Computed values

free-standing (0001) film of 4 cation layers cut from hexagonal (P-3m1) La2O3, indexed with a = 3.9 Å, b = 3.9 Å, c = 6.1 Å, (2×2) slab, each surface with 5 adsorbed H2O per 53 Å² by r2SCAN+rVV10 (remark: not checked against measurements; the film left that phase as it relaxed, and what it became depends on the search; the phase may yet survive in DFT) -> relative change in interlayer spacing from the bulk value for cation layers 1 and 2 (layer 1 at the surface, mean of the two faces) 14.5 %, relative change in interlayer spacing from the bulk value for cation layers 2 and 3 (layer 1 at the surface, mean of the two faces) 1.1 %
Si_ad on free-standing ML h-BN by HSE06 (remark: not checked against measurements) -> binding energy of the free neutral atom to the sheet (positive if bound) 0.50 eV
bare W(110) surface, reaction MoCp2H2 → MoH(C5H5)2* + H* (MoCp2H2 = bis(cyclopentadienyl)dihydridomolybdenum) at a full inhibitor layer of acetic acid (bound by AcOH → C2H3O2* + ½ H2; 7.4 per nm²), lateral cell area 1.48 nm², under 10 Pa of gas by transition-state theory on rev-vdW-DF2//r2SCAN+rVV10 (remark: not checked against measurements; from a constrained structure, not a true saddle; the final products' energy is unknown; the inhibitors move aside, over an unknown barrier; with estimated vibrations) -> base-10 logarithm of the per-site net rate in s⁻¹ at 150 °C, assuming no competing reactions -61.4, base-10 logarithm of the per-site net rate in s⁻¹ at 250 °C, assuming no competing reactions -49.9, base-10 logarithm of the per-site net rate in s⁻¹ at 350 °C, assuming no competing reactions -42.0
gas-phase dissociative ionization e⁻ + BMe3(NCMe) → BMe2(NCMe) + CH3⁺ + 2 e⁻, NCMe: acetonitrile by CCSD(T)//ωB97X-D3(BJ) (remark: not checked against measurements) -> minimum energy thermochemically required for the reaction at 0 K 12.58 eV
amorphous-phase AlOF, reaction Al* + 3 F* + 3 CH4(g) → Al vacancy + Al(CH3)3(g) + 3 HF(g) at a top Al atom (originally bonded to 4 F and 2 O), rebuilt surface structure, A_cell = 1.39 nm² by HSE06-D3(BJ)//r2SCAN+rVV10 (remark: r2SCAN+rVV10 missed its lab check on which materials etch; one site of one small amorphous model) -> overall reaction energy per removed atom 10.85 eV
GaAs(100)-(2×2), ending in As dimers with one H each, etch step *AsH + HCl(g) → Cl (on 2 Ga) + *AsH-H (HCl splitting its H-Cl bond), 1.28 nm² cell by RPBE//r2SCAN+rVV10 (remark: not checked against measurements) -> adsorption energy of the unreacted molecule (negative = exothermic) 0.06 eV, reaction energy from the separated reactants to the product -0.37 eV
interstitial O in a-InGaZnO4 at a reduced density of 4.75 g/cm³, site of a peroxide dumbbell at defect charge 0, one O lying 1.90 and 1.95 Å from two Ga atoms, its partner 2.07 Å from Zn and 2.33 Å from In by DD-PBE0 (remark: a learned potential made the glass; not checked against measurements, and a related check on crystals missed; one site in one model) -> E_CBM - E(0/2−) 1.70 eV, E(0/2−) - E_VBM 2.57 eV
NH2/H-terminated Si(100)-(2×1) (one of each per dimer, all NH2 on the same side of the dimer row), band of the bend of NH bonded to Mo and Si (the lower in wavenumber of 2 such; one mode per cell) at the reacting site after the step N-H* + MoO2Cl2 → N-MoO2Cl* + HCl, 1.2 nm² per periodic cell by rev-vdW-DF2 (remark: the product may have lower forms) -> harmonic wavenumber 746 cm-1
clean and atomically smooth fcc Ir(332) surface, 1×1 surface unit cell by LAK + Boltzmann transport (remark: the same calculation in r2SCAN missed its lab check) -> degree of diffuse electron scattering, 1 - p (0 when purely specular) 0.794, direction-averaged (ρ − ρ_bulk)·d per surface of a thick film 4.93 μΩ cm nm, surface-scattering contribution to the resistivity–thickness product per surface, thick-film limit, current along [1-10] 3.62 μΩ cm nm, surface-scattering contribution to the resistivity–thickness product per surface, thick-film limit, current along [11-3] 6.23 μΩ cm nm, surface diffuseness 1 − p of the unrelaxed structure (0 = fully specular) 0.765, (ρ − ρ_bulk)·d per surface of a thick film in the fully diffuse limit 6.21 μΩ cm nm
gas-phase dissociative ionization e⁻ + Et2S2 → CH3CH2SS⁺ + C2H5 + 2 e⁻, parent molecule: diethyl disulfide by r2SCAN-D4//ωB97X-D3(BJ) (remark: not checked against measurements) -> minimum energy thermochemically required for the reaction at 0 K 10.64 eV
Si at an Ta site in a-Ta50Si20N30, arithmetic mean over sites by PBEsol on r2SCAN geometries (remark: not checked against measurements; a learned potential made the glass; some hops differ from the host atom's; some hops end in hardly any well; only 2 sites gave a value; sites were chosen for an easy hop of the host's atom) -> activation energy offset from tantalum self-diffusion by vacancy hopping (migration energy difference minus vacancy binding energy) -1.47 eV
pristine Cu(111), O atom (in C3H9GeO3; bonded to C and Ge) of reacted Ge(OMe)4 (split into C3H9GeO3 (on Cu) and CH3O (on Cu)), at a coverage of 1.14/nm² by r2SCAN on r2SCAN+rVV10 geometries (remark: other products may be lower) -> ground-state QTAIM charge of O -1.18 e, QTAIM charge of O in the presence of the core hole, including the hole's charge -0.71 e, ΔN_Bader of the adsorbate (core-hole state minus ground state, overestimates charge transfer) 0.62